Crystal & Symmetry & Theory & Result \\
\hline
CrZn$_5$ & Cmmm & DFT (r2SCAN) & resistivity × MFP, worst axis 15.8 ×10⁻¹⁶ Ω m² \\
Au$_5$Ni & C2/m & DFT (r2SCAN) & unsigned on-site spin magnetic moment (Ni, w/ SOC) 0.63 μ_B \\
CuHfPt$_6$ & P4/mmm & DFT (r2SCAN) & wavelength of the reflectance dip 700 nm; dip reflectance 53 % \\
H$_5$Na$_3$O$_{16}$S$_4$ & P1 & DFT (r2SCAN) & calculated band gap 6.56 eV \\
Ge$_2$La$_3$Sc & Immm & DFT (r2SCAN) & reflectivity (450 nm) 44 %; reflectivity (550 nm) 46 %; reflectivity (633 nm) 51 %; reflectivity (650 nm) 51 % \\
CuMg$_2$Pt & Fm$\bar{3}$m & DFT (r2SCAN) & stiffness matrix element C$_{11}$ 120 GPa; stiffness matrix element C$_{12}$ 96.9 GPa; stiffness matrix element C$_{44}$ 75.8 GPa \\
Ba2ZnAs2 & Cmc21 & r2SCAN + spin-orbit coupling & r²SCAN bandgap including SOC 0.38 eV \\
CuGdGe & P6$_3$/mmc & DFT (r2SCAN) & bulk modulus B$_0$ 94 GPa \\
K$_4$Na$_2$O$_{15}$Si$_6$ & C2/c & r2SCAN + spin-orbit coupling & spin-orbit-induced spin splitting in the valence band 0.00 meV; linear spin-splitting coefficient for holes 0.00 eV Å; conduction-band spin splitting 0.00 meV; conduction-band spin-splitting coefficient α 0.00 eV Å \\
Mn$_4$NbSc & R3m & DFT (r2SCAN) & per-atom electron population of the occupied Sc(3d) states 1.9; occupied Sc 3d band centre relative to E$_F$ -1.70 eV; per-atom electron population of the occupied Nb(4d) states 4.4; occupied Nb 4d band centre relative to E$_F$ -1.89 eV; per-atom electron population of the occupied Mn(3d) states 5.7; occupied Mn 3d band centre relative to E$_F$ -2.76 eV \\
CoGe$_2$La & Cmmm & DFT (r2SCAN) & orbital-resolved DOS at E$_F$ for La 5d (eV⁻¹ per La atom) 0.31; orbital-resolved DOS at E$_F$ for La 4f (eV⁻¹ per La atom) 0.062; orbital-resolved DOS at E$_F$ for Co 3d (eV⁻¹ per Co atom) 0.67; orbital-resolved DOS at E$_F$ for Ge 4s (eV⁻¹ per Ge atom) 0.020; orbital-resolved DOS at E$_F$ for Ge 4p (eV⁻¹ per Ge atom) 0.20 \\
BaGeLi$_2$STe$_3$ & Cm & hybrid DFT (HSE06) & calculated minimum direct band gap 1.21 eV; calculated band gap with SOC 1.21 eV; calculated minimum direct band gap with spin-orbit coupling 1.21 eV \\
AuCaSi$_3$Y & Fmmm & DFT (r2SCAN) & ε$_2$ at 0.5 eV excluding the intraband (Drude) term 19; ε$_2$ at 0.75 eV excluding the intraband (Drude) term 16; ε$_2$ at 1 eV excluding the intraband (Drude) term 11; ε$_2$ at 1.25 eV excluding the intraband (Drude) term 8.4; ε$_2$ at 1.5 eV excluding the intraband (Drude) term 11; ε$_2$ at 2 eV excluding the intraband (Drude) term 15 \\
Zr3TiS8 & R-3m & r2SCAN+rVV10 & volume 22.6 Å^3/atom \\
CoNi14Al & Amm2 & DFT (r2SCAN) & mean Bader effective charge Q$_B$ of Co -0.18 e; mean Bader effective charge Q$_B$ of Ni -0.14 e; mean Bader effective charge Q$_B$ of Al 2.09 e \\
MnNa$_3$Se$_6$Ti$_2$ & P$\bar{1}$ & DFT (r2SCAN) & convex hull distance ΔE$_{hull}$ 3 meV per atom; cohesive energy 3.89 eV per atom; calculated density 4.44 g/cm³ \\